DFT results

[r2SCAN+rVV10 on rev-vdW-DF2 geometries] bare (111)-oriented aluminum surface, ordered monolayer of the phosphonic acid C12H11O3P (R-PO(OH)2 → RPO3H* + ½ H2, R = biphenyl-4-yl), 4.84 × 10¹⁴ molecules/cm², 2 per cell (remark: not checked against measurements; a thicker slab binds a little more weakly): grafting energy per molecule from the vapour onto the ungrafted surface (favourable when negative) = -3.02 eV
[rev-vdW-DF2] bare (111)-oriented nickel surface, ordered monolayer of the amine C18H39N (R-NH2 → RNH2*, R = octadecyl), 4.81 × 10¹⁴ molecules/cm², 1 per cell (remark: not checked against measurements): grafting energy per molecule from the vapour onto the ungrafted surface (favourable when negative) = -2.25 eV, monolayer formation energy per unit area from the uncoated surface and the gas (negative if favourable) = -10.8 eV/nm², substrate workfunction (WF) before SAM deposition = 5.38 eV